Simulation summary

1. gas-phase CO⁺ formation via e⁻ + Ir(CO)3(NO) → Ir(CO)2(NO) + CO⁺ + 2e⁻: ωB97M-V//ωB97X-D3(BJ) (remark: not checked against measurements) thermochemical threshold at 0 K 15.45 eV